DFT results

| formula | symmetry | system | method | remark | result |
|---|---|---|---|---|---|
| CoRhNiAl₃ | P4mm | - | r²SCAN | doubtful: it includes the strain energy of another functional's geometry | formation energy -0.8 eV per atom |
| ordered Hf₀.₇₅Zr₀.₂₅O₂ | Pmm2 | under biaxial strain of -1.5% in the (010) plane | GGA-PBEsol | doubtful | hole effective mass mh* harmonically averaged over directions 1.972 m0; strain energy per atom 4.873 meV/atom |
| In₄GaP₃As₂ | R3m | - | PET-MAD-S 1.6 (machine-learned potential) | - | formation energy -0.4 eV per atom |
| LiLaNb₂O₇ | I4̄m2 | - | r²SCAN | - | formation energy -3.1 eV per atom |
| MgZnO2 | C2 | -0.75% uniaxial strain along [010] | GGA-PBEsol | - | lattice parameter a 4.588 Å; lattice parameter b 13.50 Å; c 4.589 Å; calculated density 4.265 g/cm³; average distance from each atom to its closest neighbor 1.969 Å; shortest Mg nearest-neighbour distance 1.964 Å |
| In₂B₃N₃Sb₂ | Cm | external pressure of 5 GPa | r²SCAN | - | theoretical Eg 0.0 eV |
| La₄YLuO₉ | Cm | under biaxial strain of -0.5% in the (100) plane | GGA-PBEsol | - | volume 15 Å^3/atom |
| KNbO3 | Pm-3m | -2% biaxial strain in the (001) plane | MACE-MPA-0 (machine-learned potential) | - | lowest zone-center optical phonon frequency (negative if imaginary) -250.5 cm⁻¹ |
| Fe₅CoPtNi | P4/mmm | - | MACE-MPA-0 (machine-learned potential) | without LO-TO splitting | highest Γ-point phonon frequency 231 cm⁻¹ |
| ScNb₂VB₄ | P1 | P1 ordered phase, 59% dissimilar pairs | SevenNet-0 (machine-learned potential) | - | compression modulus 204 GPa |
| MgCd₂ZnTe₄ | Cm | -0.5% axial strain in the [001] direction | MACE-MPA-0+D3(BJ) (machine-learned potential) | - | strain energy per atom 0.094 meV/atom; longitudinal stress in uniaxial tension (+) or compression (−) -0.186 GPa |
| TaTiS₂Se₂ | P3m1 | - | PBE+D3(BJ) | - | formation energy -1.1 eV per atom |